Computed values

## low-density a-InGaZnO4 model with ρ = 5.53 g·cm⁻³, H atom (of a hydroxyl; nearest O at 0.987 and 1.80 Å; its O has Zn at 1.96 Å (which has 5 O), In at 2.14 Å (5 O)) at interstitial H (charge -1; as a hydroxyl; nearest metals Zn at 2.3 Å, In at 2.6 Å, Zn at 2.9 Å, In at 2.9 Å and Ga at 2.9 Å)
HSE06 on r²SCAN geometries results
remark: such values missed their lab check, which had only other elements; a learned potential made the glass; metals trap two of the electrons, and in HSE06 such forms are almost never as stable as charge +1
quadrupole coupling C_Q of ²H: 0.230 MHz
field-gradient asymmetry η: 0.04